Calculated properties

gaseous BH2Br, name: bromoborane; ωB97X-D3(BJ); zero-point vibrational energy: 0.565 eV
gaseous GaMe(SH)⁻, singlet, anion of: methyl(sulfanyl)gallium; ωB97X-D3(BJ); zero-point vibrational energy: 1.176 eV; smallest harmonic wavenumber: 62 cm^-1; highest normal-mode frequency (harmonic): 3086 cm^-1
gaseous TeO(OH)2⁺, doublet, cation of: dihydroxooxotellurium; ωB97X-D3(BJ); zero-point vibrational energy: 0.787 eV; smallest harmonic wavenumber: 156 cm^-1; highest normal-mode frequency (harmonic): 3775 cm^-1
gaseous SiCl3(SH)⁻, doublet, anion of: trichloro(sulfanyl)silane; ωB97X-D3(BJ); zero-point vibrational energy: 0.387 eV; smallest harmonic wavenumber: 96 cm^-1; highest normal-mode frequency (harmonic): 2766 cm^-1
gaseous GeCl2(NMe2)2⁻, doublet, anion of: dichlorobis(dimethylamino)germane; ωB97X-D3(BJ); zero-point vibrational energy: 4.534 eV
gaseous InF(OH)⁺, singlet, cation of: fluoro(hydroxo)indium; ωB97X-D3(BJ); zero-point vibrational energy: 0.400 eV
gaseous ZnEtCl⁻, doublet, anion of: chloro(ethyl)zinc; ωB97X-D3(BJ); zero-point vibrational energy: 1.747 eV
gaseous TeCl(SH), name: chloro(sulfanyl)tellurium; ωB97X-D3(BJ); zero-point vibrational energy: 0.300 eV
gaseous Mo(NtBu)Me, name: (tert-butylimido)(methyl)molybdenum; ωB97X-D3(BJ); zero-point vibrational energy: 4.377 eV
gaseous PF3⁺, doublet, cation of: phosphorus trifluoride; ωB97X-D3(BJ); zero-point vibrational energy: 0.266 eV
gaseous RhCp(thf)⁻, quartet, in loosely held pieces, anion of: (cyclopentadienyl)(tetrahydrofuran)rhodium; ωB97X-D3(BJ) (remark: a ground state's spin is unsure); zero-point vibrational energy: 5.469 eV
gaseous InMe(acac)⁻, singlet, anion of: (acetylacetonato)(methyl)indium; ωB97X-D3(BJ); zero-point vibrational energy: 3.952 eV